Calculated properties

Formula & Method & Remark & Result \\
\hline
CuAu(101) on MgTiO3(10−14) (ilmenite structure) & r2SCAN+rVV10 & - & interfacial spacing d 1.92 Å \\
BaF$_{2}$(110)/Ba$_{2}$ZrO$_{4}$(001) junction & r2SCAN+rVV10 with HSE06 band edges & - & E$_{v}$(BaF$_{2}$) - E$_{v}$(Ba$_{2}$ZrO$_{4}$) -3.59 eV; E$_{c}$(BaF$_{2}$) - E$_{c}$(Ba$_{2}$ZrO$_{4}$) 0.634 eV \\
PrBr$_{3}$(10$\bar{1}$0)/RbYS$_{2}$(10$\bar{1}$4) & r2SCAN+rVV10 & - & ideal work of separation (W$_{sep}$) 0.326 J/m²; minimum interfacial distance 2.89 Å; interface dipole 1.44 eV \\
WSSe on WS2 & r2SCAN+rVV10 & - & interfacial binding energy (E$_{b}$) 18.0 meV/Å^2; vdW gap width 3.52 Å; interface dipole -0.0425 eV \\
Pt(001) on a KMgF$_{3}$(110) substrate & r2SCAN+rVV10 & - & interfacial spacing d 2.13 Å \\
Ca$_{2}$Si(001)/NaCl(100) junction & r2SCAN+rVV10 with HSE06 band edges & - & E$_{v}$(Ca$_{2}$Si) - E$_{v}$(NaCl) 5.38 eV; E$_{c}$(Ca$_{2}$Si) - E$_{c}$(NaCl) -0.627 eV \\
HfSi(110) contact to SrS(100) & r2SCAN+rVV10 with HSE06 band edges & this method failed a lab check: a barrier's change between two metals on one substrate & φ$_{Bn}$ 1.00 eV; φ$_{Bp}$ 2.42 eV \\
PbS(100)/ScF$_{3}$(100) junction & r2SCAN+rVV10 with HSE06 band edges & - & E$_{v}$(PbS) - E$_{v}$(ScF$_{3}$) 5.64 eV; E$_{c}$(PbS) - E$_{c}$(ScF$_{3}$) -2.71 eV \\
Li$_{2}$S(110)/SiSe$_{2}$(010) junction & r2SCAN+rVV10 with HSE06 band edges & - & E$_{v}$(Li$_{2}$S) - E$_{v}$(SiSe$_{2}$) 0.286 eV; E$_{c}$(Li$_{2}$S) - E$_{c}$(SiSe$_{2}$) 1.95 eV \\
ZnSe(110)/CuInO$_{2}$(11$\bar{2}$0) junction & r2SCAN+rVV10 with HSE06 band edges & - & E$_{v}$(ZnSe) - E$_{v}$(CuInO$_{2}$) -0.351 eV; E$_{c}$(ZnSe) - E$_{c}$(CuInO$_{2}$) 0.304 eV \\
GeSe monolayer on a TiC(100) electrode & r2SCAN+rVV10 & the sheet didn't stay whole & unrelaxed work of adhesion 0.847 J/m²; height of the monolayer above the substrate surface 2.85 Å; WF of the contact 4.64 eV; vacuum level change (sheet-covered minus bare surface) 0.362 eV \\
KF(100)/RbCl(100) junction & r2SCAN+rVV10 with HSE06 band edges & - & E$_{v}$(KF) - E$_{v}$(RbCl) -0.864 eV; E$_{c}$(KF) - E$_{c}$(RbCl) 1.24 eV \\